DFT results

| crystal | symmetry | case | functional | remark | result |
|---|---|---|---|---|---|
| La$_{3}$IrNi$_{2}$Sn$_{3}$ | P-62m | - | hybrid DFT (HSE06) | - | calculated band gap E$_{g}$ 0.00 eV |
| KNaEuNbO$_{5}$(100) | P4/nmm | 5.6 Å film | hybrid DFT (HSE06) | doubtful: it includes the strain energy of another functional's geometry | surface energy 0.76 J/m2 |
| Ba$_{2}$Pd$_{4}$AuSn$_{3}$ | P-4m2 | neutral Sn-site vacancy (VSn) (4-fold site), 40-atom cell | DFT-LDA | - | density of electronic states g(E) within roughly 0.4 eV on either side of the Fermi level 0.516 states/eV per atom |
| HgZn3S4 | P3m1 | - | DFT (PBEsol) | - | enthalpy of formation -0.65 eV atom⁻¹ |
| Y8IrZn2 | P-1 | neutral Zn vacancy, 33-atom cell | DFT (PBEsol) | - | density of electronic states g(E) within roughly 0.4 eV on either side of the Fermi level 0.955 states/eV per atom |
| Hf$_{2}$NbC$_{3}$ | P-3m1 | substitutional Zr impurity at the Nb site (ZrNb), 1 in 4 | hybrid DFT (HSE06) | - | substitution energy -0.65 eV |
| K$_{2}$FeC$_{4}$O$_{4}$ | Fddd | substitutional Co impurity at the Fe site (CoFe), 1 in 4 | DFT (PBEsol) | - | cell spin magnetic moment 1 Bohr magnetons; maximum spin magnetic moment on a single atom 0.228 Bohr magnetons |
| Ni$_{3}$Sb | Pm-3n | neutral O interstitial (O$_{i}$), 32-atom cell | DFT (PBEsol) | doubtful: the average over energy may be far from the value at the Fermi level itself, and can even change the other way | density of electronic states g(E) within roughly 0.4 eV on either side of the Fermi level 0.953 states/eV per atom |
| Ca$_{4}$Cu$_{3}$Al | Pmm2 | - | HISS | - | density of electronic states g(E) within roughly 0.4 eV on either side of the Fermi level 0.513 states/eV per atom |
| Ti3N | R-3c | Sn substituting for Ti, 1 in 24 | DFT (PBEsol) | - | density of electronic states g(E) within roughly 0.4 eV on either side of the Fermi level 0.782 states/eV per atom |
| Ba$_{2}$SrAu$_{6}$(10-10) | P6/mmm | 14.3 Å film | DFT (r2SCAN) | - | E$_{vac}$ − E$_{F}$ 3.16 eV |
| PdPt$_{2}$AgO$_{6}$ | Cmmm | - | DFT (r2SCAN) | - | avg. distance from Pd to its 4 NNs 1.992 Å |
| FeBi$_{2}$F$_{8}$(010) | C2/m | 11.0 Å film | r²SCAN+rVV10 | - | VBM depth below vacuum 4.37 eV |
| BaGa(11-20) | P6$_{3}$/mmc | 14.0 Å film | DFT (PBEsol) | doubtful | density of electronic states g(E) within roughly 0.2 eV on either side of the Fermi level 1.069 states/eV per atom |
| WPd$_{3}$(100) | I4/mmm | 3.8 Å film | DFT (PBEsol) | - | E$_{vac}$ − E$_{F}$ 5.18 eV |
| Mg$_{4}$Pd$_{2}$Sn$_{5}$ | P2/m | substitutional Ga impurity at the Sn site (GaSn) (site 2 of 3), 1 in 15 | DFT (r2SCAN) | - | density of electronic states g(E) within roughly 0.4 eV on either side of the Fermi level 0.348 states/eV per atom |
| CsNa$_{2}$TaS$_{4}$(100) | I-42m | 14.4 Å film | DFT (r2SCAN) | - | surface energy 0.25 J/m2 |
| Sr$_{2}$La$_{4}$Sn$_{3}$O$_{2}$(101) | I4/mmm | 4.8 Å film | r²SCAN-L | - | E$_{vac}$ − E$_{CBM}$ 2.22 eV |
| Pb$_{6}$Se$_{5}$Te(010) | C2/m | 13.1 Å film | HISS | - | E$_{vac}$ − E$_{CBM}$ 3.52 eV |
| NbVCu$_{2}$Ge$_{4}$ | P4mm | neutral H interstitial (H$_{i}$), 32-atom cell | TM | - | density of electronic states g(E) within roughly 0.4 eV on either side of the Fermi level 0.315 states/eV per atom |
| MgNbCo$_{2}$(110) | Fm-3m | 8.4 Å film | r²SCAN+rVV10 | - | net magnetization 0.37 μB/atom |
| Fe$_{2}$CoNi$_{3}$ | Cmmm | - | DFT (r2SCAN) | - | V/N 11.0 Å3/atom |
| Zr$_{6}$PtPd | Pm-3 | - | MS0 | - | density of electronic states g(E) within roughly 0.4 eV on either side of the Fermi level 1.079 states/eV per atom |
| UHg$_{2}$(10-11) | P6/mmm | 9.8 Å film | PBEsol+SOC | - | surface energy 1.07 J/m2 |
| Sn$_{2}$GeSi$_{3}$C$_{2}$ | Pmm2 | - | N12-SX | - | calculated band gap E$_{g}$ 0.00 eV |
| Y$_{4}$N$_{3}$(11-20) | R-3m | 8.6 Å film | DFT (PBEsol) | - | E$_{vac}$ − E$_{F}$ 2.79 eV |
| NiCdF$_{6}$ | R-3 | substitutional Ag impurity at the Cd site (AgCd), 1 in 4 | WC | - | cell spin magnetic moment 1 Bohr magnetons; maximum spin magnetic moment on a single atom 0.520 Bohr magnetons |
| TaTi$_{7}$Ru$_{6}$Cu$_{2}$ | Pmmm | middle pair | hybrid DFT (HSE06) | doubtful: it includes the strain energy of another functional's geometry | pair interaction energy (negative = attractive) -0.015 eV |
| CdHg3S4 | Pmn21 | - | evGW@r²SCAN | - | calculated largest E$_{g}$ near the Fermi energy 0.394 eV; calculated electronic gap between occupied and empty levels 0.394 eV |
| Cd$_{4}$ZnSeTe$_{4}$(010) | Cm | 4.5 Å film | hybrid DFT (HSE06) | - | VBM depth below vacuum 5.96 eV |
| Cu3Au-type TiPt$_{3}$ | - | substitutional Ge impurity at the Pt site (GePt), 1 in 24 | DFT (PBEsol) | - | substitution energy 1.86 eV |
| Ag$_{4}$SiSe$_{4}$(010) | Cm | 13.2 Å film | vdW-DF-cx | doubtful: it includes the strain energy of another functional's geometry | surface energy 0.41 J/m2 |